- the aqueous cleavage of the Si-O bond of Si(OH)3-OC2H5 (a cluster model of deposited SiO2) by HF with H3O⁺, 3 further explicit waters, etchant at 1 mol/L, its parts already together, an alternative to the lowest path found, associative path: PBE0-D3(BJ)/SMD//B3LYP-D4 (remark: this method missed its lab check) Gibbs energy barrier at 25 °C (largest rise from the reactants or any minimum reached first) 69.7 kJ/mol
- baddeleyite-type HfO2, In-Nb pair (In_Hf–Nb_Hf), charge -1, spin 1/2, about C1 symmetry, nucleus: Hf with 7 O at 2.03 to 2.25 Å, 3.42 Å from the atom with the most spin: PBEsol on HSE06 geometries net spin on the atom (in its Voronoi cell) 0.011 electrons
- rearranged form of amorphous SiO2 with F, one impact of a neutral 15 eV Ar atom, incident along the normal, aimed at a point 0.1 Å from the highest atom, which is F, on a line that passes 0.10 Å from F 0.8 Å above the top and 1.02 Å from Si 0.4 Å below the top, slab at 0 K, depths below the host's highest atom, negative above it: r²SCAN molecular dynamics (remark: one trajectory, not a mean; a learned potential made the glass) depth of the projectile (at 1.3 fs) -4.08 Å, depth of the projectile (at 8.9 fs) -3.43 Å, depth of the projectile (at 16.7 fs) -2.79 Å, depth of the projectile (at 24 fs) -2.29 Å, depth of the projectile (at 28.1 fs) -2.11 Å, depth of the projectile (at 69.5 fs) -1.56 Å
- polar orthorhombic (Pca21) Hf0.5Zr0.5O2 with Sn on 6.25% of the cation sites, clamped to the polar phase's (111) plane at +2% biaxial strain, in its own lowest orientation, one quasi-random Hf15Zr15Sn2O64 cell: r²SCAN+rVV10 effective coordination number of Sn 6.0, mean bond length of Sn 2.093 Å, effective coordination number of Hf 6.6, mean bond length of Hf 2.137 Å, effective coordination number of Zr 6.6, mean bond length of Zr 2.152 Å
- InAl3P4 (indium aluminum phosphide) in P-43m, Al-site Sb (Sb_Al), ordered alloy: DFT-HSE06 emission width at 300 K (electron capture at charge +2) 0.32 eV
- previously adsorbate-free (10-10) face of GaN loaded with 4.1 HBr per square nanometer, reaction HBr(g) → HBr(surface, split or whole), periodic surface cell, 0.99 nm² in area: rev-vdW-DF2//r²SCAN+rVV10 (remark: not checked against measurements) mean reaction energy (from zero up to this coverage) -3.10 eV, mean reaction energy (from 3.0 per nm² up to this coverage) -3.18 eV
- vacuum-separated ZrO2 (101) slab containing 6 cation planes and constructed from the tetragonal structure (space group P42/nmc), indexed on a 3.6 × 3.6 × 5.2 Å cell, with 2 H2O taken up on each face, doped with 2 Gd for Zr and 1 O vacancy per 45 Å² cell, dopants in the outermost cation layer: one-shot HSE06 on r²SCAN+rVV10 orbitals and geometries (remark: not checked against measurements) solution energy (taking up bixbyite Gd2O3 and giving off monoclinic ZrO2) -0.683 eV per Gd
- amorphous In-Ga oxide (In:Ga = 2:1), O atom (bonded to 1 In and 2 Ga at 1.95 to 2.28 Å), defect-free, quenched sample 3: DFT-r2SCAN (remark: such values missed their lab check; a learned potential made the glass) quadrupole coupling C_Q of ¹⁷O -4.66 MHz, field-gradient asymmetry η 0.37
- Mn monomer at a close-packed step on Pt(100): transition-state theory on RPBE with r²SCAN+rVV10's prefactor (remark: the same calculation in r2SCAN+rVV10 missed its lab check on barriers) rate per path of hopping on the terrace (25 °C) 0.074 s⁻¹, rate per path of hopping on the terrace (100 °C) 42 s⁻¹, rate per path of hopping on the terrace (250 °C) 59000 s⁻¹, rate per path of hopping on the terrace (400 °C) 3.3e+06 s⁻¹
- bare (10-10) surface of wurtzite ZnO, etch step (*Cl)2(*O)2(*OH)Zn → the surface without it + ZnCl2(g) (ZnCl2 leaving; once the site has reacted with 2 HCl), simulation box with 1.34 nm² in-plane area: RPBE//r²SCAN+rVV10 (remark: not checked against measurements) reaction energy (to the separated products) 1.65 eV
- clean InSb(110), neutral N atom on Sb's site, 1.80 nm² cell: HSE06-D3(BJ)//r²SCAN+rVV10 (remark: r2SCAN+rVV10 missed its lab check) segregation energy from the sixth atomic layer to the top atomic layer (negative if favourable) -0.39 eV, segregation energy from the sixth atomic layer to the second atomic layer (negative if favourable) -0.41 eV, segregation energy from the sixth atomic layer to the third atomic layer (negative if favourable) 0.05 eV, segregation energy from the sixth atomic layer to the fourth atomic layer (negative if favourable) -0.07 eV
- bare TiN(100), ordered monolayer of the phosphonic acid C12H24F3O3P (R-PO(OH)2 → RPO3H* + ½ H2, R = 12,12,12-trifluorododecyl), 3.2 molecules per nm², 2 per cell: optB88-vdW on rev-vdW-DF2 geometries (remark: not checked against measurements; noisy by about 0.05 eV) work function of the uncoated surface 3.19 eV
- gaseous TeMe(NiPr2), name: (diisopropylamido)(methyl)tellurium: G0W0@ωB97X-D3(BJ)//ωB97X-D3(BJ) binding energy of occupied level 1 (counted from the highest, with levels of like energy grouped) 7.6 eV
- Cl-doped GaAs (F-43m, 6.9×10²⁰ cm⁻³, 3.12% of As sites substituted), periodically repeated neutral impurities of C2v symmetry, r2SCAN lattice of the pure host, spin-orbit coupling not included: TASK on r²SCAN geometries (remark: not checked against measurements) shift of the valence band edge on doping (aligned at the host's cores) -0.053 eV, spectral weight kept by the valence band edge 88 %, share of the valence band edge on Cl 0.9 %, shift of the conduction band edge on doping (aligned at the host's cores) 0.036 eV, spectral weight kept by the conduction band edge 77 %, share of the conduction band edge on Cl 0.1 %
- first intermediate in the aqueous cleavage of the Si-O bond of Si(OSi(OH)3)2F-OSi(OH)3 (a cluster model of SiO2) by OH⁻, 3 further explicit waters, etchant at 1 mol/L, associative path; at this point: adduct: B3LYP-D4/C-PCM Si-O distance (bond to the leaving group) 1.644 Å
- chlorine interfacial diffusion at the coincidence-lattice interface of Mo(110) against Ta-terminated WC-type TaN(0001), 15:14 surface unit cells, twist angle 0.4°, in-plane strain in TaN of 1.4% and -0.7%: DFT-r2SCAN (remark: this method missed its lab check; an idealized interface) activation energy including any defect formation (along [-111]) 3.22 eV, activation energy including any defect formation (along [1-12]) 3.14 eV, activation energy in the easiest direction minus the bulk's 0.07 eV, activation energy in the easiest direction minus the bulk's, plus the segregation energy -0.59 eV